a CdS(11-20) [P6<sub>3</sub>mc]/Sr<sub>2</sub>SnS<sub>4</sub>(010) [Ama2] stack was studied in r2SCAN+rVV10 with HSE06 band edges, where its valence offset (film less substrate) equals 0.188 eV and its conduction offset (film less substrate) equals -1.21 eV.
Within r2SCAN+rVV10 with HSE06 band edges, P-6m2 GaSe(0001) on Pnma MoO3(100) is found to have a valence offset (film less substrate) of 2.89 eV and a conduction offset (film less substrate) of 1.46 eV.